{"formula": "α-Al2O3", "sg": "R-3c", "case": "F on O's site next to a vacancy of Al, charge -1, spin 1/2, about C1 symmetry, nucleus: Al with 6 O at 1.75 to 2.08 Å, 1.94 Å from the atom with the most spin", "xc": "DD-PBE0 on HSE06 geometries", "quadrupole coupling eQVzz/h of ²⁷Al [MHz]": -6.36, "net spin on the atom (in its Voronoi cell) [electrons]": -0.006}
{"formula": "w-AlN", "case": "V_N-V_Al pair, charge +3, spin 3/2, about Cs symmetry, nucleus: Al with 4 N at 1.89 to 1.90 Å, 2.84 Å from the atom with the most spin", "xc": "DFT-HSE06", "remark": "a state with opposed spins is lower; the ground state is unsure", "quadrupole coupling eQVzz/h of ²⁷Al [MHz]": 1.00, "field-gradient asymmetry η": 0.78, "net spin on the atom (in its Voronoi cell) [electrons]": -0.003, "net s spin on the atom (in its PAW sphere) [electrons]": 0.001, "net p spin on the atom (in its PAW sphere) [electrons]": -0.002, "net d spin on the atom (in its PAW sphere) [electrons]": -0.001}